Simulation summary

With at 2090 nm, r²SCAN carried to HSE06's gap by Miller's rule, we obtain for HgAl2S4 (I-4) (wavelength: 2090) a largest phase-matched effective d at 2090 nm of 10.81 pm/V, a phase-matched d²/n³ at 2090 nm of 10.658 pm²/V², a powder's d at 2090 nm of 9.66 pm/V and a largest d for like polarisations at 2090 nm of 13.20 pm/V.